DFT results

formula; case; functional; remark; nuclear quadrupole coupling constant C_Q of ¹⁷O [MHz]; quadrupolar asymmetry parameter ηQ
non-crystalline In–Ga–Zn oxide with [In]:[Ga]:[Zn] = 3:1:2; "O atom (bonded to 1 In and 2 Ga; 2.73 Å from the defect) at interstitial H (charge -1; as H on metal; nearest metals In at 1.7 Å, Ga at 1.9 Å, Zn at 2.9 Å, Ga at 3.0 Å and Ga at 3.2 Å)"; DFT (r2SCAN); "such values missed their lab check; a learned potential made the glass; usually not the lowest form at this charge"; 6.34; 0.39